Simulation summary

| Formula | Space group | Method | Remark | Formation energy [eV/atom] |
|---|---|---|---|---|
| HfTaPtSe6 | P3m1 | hybrid DFT (HSE06) | doubtful: it includes the strain energy of another functional's geometry | -0.95 |
| CuInGe | F-43m | PET-OMAD-S (machine-learned potential) | - | 0.24 |
| Mn2SnNi9 | P-3m1 | hybrid DFT (HSE06) | - | -0.24 |
| Mg₂SiGeO₆ | No. 12 | LAK | doubtful: it includes the strain energy of another functional's geometry | -2.53 |
| Ti₃Ir | No. 63 | DFT (PBEsol) | - | -0.57 |
| CrRh4 | I4/mmm | DFT (LDA) | - | -0.04 |
| GaAl3N3P | Cm | DFT (LDA) | doubtful: it includes the strain energy of another functional's geometry | -0.97 |
| Rb2CdF2Cl2 | I4/mmm | r2SCAN+D4 | - | -2.40 |